Simulation summary

K2TlVSe4 [I-42m], -2% uniaxial strain along [001]
functional: LAK
calculated bandgap energy: 1.7 eV

lead tin oxide (Pb3SnO6) [R-3]
functional: PBEsol
remark: without LO-TO splitting
highest optical phonon frequency at Γ: 636 1/cm

TiPdNiGa intermetallic [F-43m]
functional: LDA (VWN)
DOS within ~0.2 eV of EF: 0.841 states/eV per atom
⟨vF⟩: 2.811 10⁵ m/s

Pb5Se4Te [I4/mmm]
functional: PET-MAD-S 1.6 (machine-learned potential)
volume: 31 Å3/atom

BaCoAsO6 [P312]
functional: SOGGA
arithmetic mean of the Voigt and Reuss shear moduli: 44.92 GPa
modulus of elasticity (Hill average): 118.6 GPa
elastic constant C11: 218.0 GPa
elastic constant C12: 101.7 GPa
elastic constant C13: 64.00 GPa
elastic constant C33: 137.7 GPa

BeHg2Zn2Se5 [I-4m2], +2.4% uniaxial strain along [100]
functional: TASK
calculated bandgap energy: 1.4 eV

Fe2Mn2Al intermetallic [R-3m]
functional: HISS
total magnetic moment per atom: 2.8 μ_B/atom

Mg3Y3AgSi2 [P-62m]
functional: PBEsol
lowest q = 0 optical phonon frequency ν_opt (minus sign if imaginary): 111.7 1/cm

TaNbAg [P4/nmm]
functional: HSE06
calculated bandgap energy: 0.0 eV

CsKBrI [R3m], under uniaxial strain of +2% in the [0001] direction
functional: PET-OMat-S (machine-learned potential)
E(ε) − E(0): 0.628 meV/atom
uniaxial tensile stress (negative in compression): 0.208 GPa

Mg2HgZnTe2S2 [Fmm2]
functional: LDA
calculated bandgap energy: 0.8 eV

TiAu2Cu intermetallic [P4/mmm]
functional: r²SCAN
formation enthalpy: -0.3 eV/atom